DFT results

hexagonal La₂O₃ (space group P3̄m1), complex formed by a substitutional hafnium impurity at the lanthanum site and the oxygen vacancy, charge -3, spin 1, on the O site with 4 La at a mean 2.39 Å, about Cs symmetry, nucleus: La with 6 O at 2.38 to 3.01 Å, with the most spin | HSE06 hybrid DFT (remark: hardly checked against measurements for such a metal; the ground state is unsure; the orbital term is left out, and may be large; the isotropic part lacks core polarization) | isotropic ¹³⁹La hyperfine coupling a 55.0 MHz | axial ¹³⁹La hyperfine coupling b (A∥ = a + 2b) -5.68 MHz
Hf1 O4 Zr1 (space group Pc), complex formed by a substitutional lanthanum impurity at the zirconium site and a substitutional tungsten impurity at the hafnium site, polar orthorhombic phase, Hf and Zr in alternate (001) planes, charge -3, spin 1, about C1 symmetry, nucleus: La with 8 O at 2.22 to 2.65 Å, part of the defect, 3.66 Å from the atom with the most spin | HSE06 hybrid DFT (remark: hardly checked against measurements for such a metal; the isotropic part lacks core polarization) | isotropic ¹³⁹La hyperfine coupling a 3.00 MHz | axial ¹³⁹La hyperfine coupling b (A∥ = a + 2b) 0.46 MHz